* tetragonal Nb₂CrFe (No. 123), (110) surface, 6.5-Å-thick slab: PBEsol surface energy σ 2.75 J/m²
* monoclinic AgAl₅ (No. 12), (100) surface, 21.2-Å-thick slab: PBEsol work function φ 4.08 eV
* CrB-type niobium monoboride, (001) surface, 7.9-Å-thick slab: PBEsol work function φ 3.51 eV; vs measured: NbB (Cmcm): work function = 3.61 eV (298 K)
* orthorhombic tungsten diphosphide (WP₂) (No. 36), (100) surface, 9.5-Å-thick slab: SevenNet-0 (machine-learned potential) surface energy σ 1.42 J/m²
* cubic calcium difluoride, (110) surface, 9.4-Å-thick slab: PBEsol electron affinity χ 0.85 eV
* Cd8Te3SSe4 (R3m): Stillinger-Weber (force field) mean atomic volume 29.6 Å^3/atom
* orthorhombic WIrO₄ (No. 65): PBE formation energy per atom -1.36 eV/atom
* gold (Au), thin (110)-oriented layer, ca. 9 Å thick, outermost gold exchanged for nickel: PBEsol mean nearest-neighbor separation 2.521 angstrom
* Zr3NbC4 (R-3m), N substituting for C (next to 6 Zr), 1 in 16: r2SCAN unit-cell parameter a 3.283 angstrom, lattice parameter c 32.19 angstrom, average nearest-neighbor distance at the 6-coordinate dopant site 2.342 angstrom, atomic volume change ΔΩ/Ω_0 -0.462 %
* rock-salt lead monotelluride: HSE06@PBE theoretical minimum direct band gap 1.102 eV; vs measured: smallest direct gap = 0.32 eV (rocksalt, 300 K, direct)
* hexagonal Rb₃Bi (No. 194): LDA (remark: doubtful) density of states N(E) averaged over approximately E_F ± 0.2 eV 0.103 states/eV per atom
* Nb6O3Si2C (C2): PBE density of states N(E) averaged over approximately E_F ± 0.4 eV 0.458 states/eV per atom
* monoclinic Mg₂Cd₂HgTeSe₄ (No. 5), (100) surface, 9.7-Å-thick slab: PBEsol E_vac − E_VBM 5.86 eV
* Pt2Mo-type VNi2 (Immm), (010) surface, 5.3 Å film: PW91 (remark: doubtful: it includes the strain energy of another functional's geometry) surface energy σ 3.10 J/m²
* monoclinic SnGe (No. 11), (010) surface, 4.4-Å-thick slab passivated with hydrogen: r2SCAN E_vac − E_VBM 5.08 eV
* Mn2PtNi (Cmmm): PBEsol magnetic moment 2.14 μ_B/atom
* B-Ta2O5 (C2/c): HSE06@PBE theoretical energy gap 5.01 eV; vs measured: Ta2O5 (phase not stated): band gap = 3.9 eV
* monoclinic Y₂HfSiO₇ (No. 8), (010) surface, 13.8-Å-thick slab: PBEsol theoretical energy gap 3.91 eV
* trigonal In₃GaN₄ (No. 156): LDA (remark: doubtful: so small a gap may close between the k-points) theoretical energy gap 0.02 eV
* monoclinic TiIrSi₂ (No. 11), (010) surface, 6.0-Å-thick slab: PBEsol mean nearest-neighbor separation 2.408 angstrom, z_max − z_min of the slab's atomic positions 4.332 angstrom, minimum interatomic distance 2.264 angstrom
* Au2Ag, (0001) film, about 14 Å thick ({111} on the underlying cubic axes), with Pd for the outermost Au: WC work function φ 5.32 eV
* rhombohedral Mg₆As₂PBr₃ (No. 155): HSE06@PBE theoretical energy gap 1.41 eV
* trigonal Sn₂GeSeTe₂ (No. 156), neutral Sn antisite on the Se site (Sn_Se), 24-atom host supercell, chemical potentials taken from the elemental phases: PET-OMAD-S (machine-learned potential) ΔE_f 1.21 eV
* tetragonal CuZr₂Sb₃ (No. 115), neutral Sb-site vacancy (V_Sb) (5-fold site), 24-atom host supercell, chemical potentials taken from the elemental phases: r2SCAN (remark: doubtful: it includes the strain energy of another functional's geometry) ΔE_f 2.61 eV